Formula, Symmetry, Functional, Vacuum potential step across an isolated monolayer [eV]
2H-molybdenum(IV) selenide, -, r²SCAN+rVV10, 0.00
As1 Sb1 Se3, #144, r²SCAN+rVV10, 1.09